Simulation summary

Rh$_3$Ga (No. 44) / r2SCAN meta-GGA / ħω_p (intraband, unscreened) 4.75 eV / minimum unscreened plasma energy over polarizations 3.83 eV / lowest bulk plasmon energy 21.02 eV / LSPR quality factor −ε′/ε″ (λ = 633 nm) 0.31 / solar absorptance α$_s$ (opaque) 30 % / daylight transmission at 10 nm thickness 14 %